Simulation summary

crystal  symmetry  case  theory  remark  result
a-SiO2 terminated by OH at an areal density of 4.1 nm⁻²  -  band of the symmetric C-H stretch of CH3 bonded to N (4 modes per cell) at the reacting site before the step O-H* + O-Hf(C5H5)(NMe2)2* → (O)2Hf(C5H5)(NMe2)* + HNMe2 (earlier: HfCp(NMe2)3 binds at O-H and loses NMe2 as HNMe2), 1.5 nm² per periodic cell  DFT (PBEsol)  such values missed their lab check in r2SCAN+rVV10; one small patch, and a learned potential made the glass  intensity-weighted average harmonic wavenumber 2885 cm-1
Si(100)-(2×1) surface made up of H–Si–Si–NH2 dimers with all NH2 groups on one side of the row  -  band of the antisymmetric N-H stretch of NH2 bonded to Si (the lower in wavenumber of 2 such; one mode per cell) at the reacting site after the step N-H* + MoO2Cl2 → N-MoO2Cl* + HCl, 1.2 nm² per periodic cell  DFT (PBEsol)  the product may have lower forms  harm. freq. 3461 cm-1
4H-SiC  P63mc  N on C's site next to interstitial O, 4H polytype, charge -1, Cs symmetry, local vibrational mode: the highest of 2 found about its light atoms  RPBE at r²SCAN's lattice  further local modes may be missing  harm. freq. 1009 cm-1
hydroxylated (001) surface of monoclinic HfO2 with 7.6 bridging OH groups per nm²  -  band of the bend of OH bonded to two Hf (the 2nd highest in wavenumber of 3 such; 4 modes per cell) at the reacting site before the step O-H* + HfCl4 → O-HfCl3* + HCl, 1.1 nm² per periodic cell  r²SCAN+rVV10  such values missed their lab check in r2SCAN+rVV10  intensity-weighted average harmonic wavenumber 723 cm-1; harmonic vibrational frequency upon H-to-D isotopic substitution 548 cm-1